DFT results

Ge4SeS3 (space group P-1, No. 2), Si_Ge defect, ordered compound, not a random alloy, Wyckoff site 2i, 3 × S at d_avg = 2.44 Å
functional: HSE06
nearest-neighbor Si-S distance (charge state +2): 2.04 Å
off-center displacement of Si (charge state +2): 1.10 Å
nearest-neighbor Si-S distance (charge state +1): 2.18 Å
off-center displacement of Si (charge state +1): 0.31 Å
nearest-neighbor Si-S distance (charge state 0): 2.30 Å
off-center displacement of Si (charge state 0): 0.09 Å